Within PW91, Pt2Ge (P63/mmc) is found to have an average volume per atom of 16.0 Å³/atom.
Within r2SCAN, Co2Pt5NiSi8 (Cm) (+2% uniaxial strain along [100]) is found to have an average volume per atom of 13.8 Å³/atom.